DFT results

Q: What does DFT-r2SCAN give for Co7Ga (Fm-3m)?
A: The main component Vzz of the EFG tensor at Ga is 0.00 ×10²¹ V/m².

Q: What does r²SCAN+rVV10 give for VTeSe (C2/m)?
A: The modulus of the V atomic spin moment with SO coupling is 1.44 μB.